- ordered Cd₀.₅Zn₀.₅Te (P-4m2), neutral missing zinc atom, 32-atom supercell, referenced to the pure elements: SevenNet-0+D3(BJ) (machine-learned potential) formation energy 1.32 eV
- Sn₂RbKO₃ (R-3m), neutral missing potassium atom, 28-atom supercell, referenced to the pure elements: PET-OMat-S (machine-learned potential) formation energy 1.94 eV
- TaCuO₃ (Cmcm), neutral missing copper atom, 30-atom supercell, referenced to the pure elements: PBE formation energy 0.12 eV
- rutile-type CaBr2 (P42/mnm), neutral Cu interstitial, 24-atom cell, Br-rich: PBEsol formation energy 3.18 eV
- HgBa2CuO4 (P4/mmm), neutral O vacancy (6-fold site), 32-atom cell, from the pure elements: PBE (remark: doubtful: it includes the strain energy of another functional's geometry) formation energy 2.35 eV
- ordered Ga₀.₇₅Al₀.₂₅P (Pmm2), neutral missing aluminum atom, 32-atom supercell, referenced to the pure elements: SevenNet-0 (machine-learned potential) formation energy 3.36 eV
- ordered In₀.₅Al₀.₅N (P3m1), neutral missing nitrogen atom (site 1 of 8), 48-atom supercell, referenced to the pure elements: PBE formation energy 4.38 eV
- Mg5ZnO6 (Cm), neutral O vacancy (site 5 of 6), 36-atom cell, from the pure elements: PBEsol formation energy 5.76 eV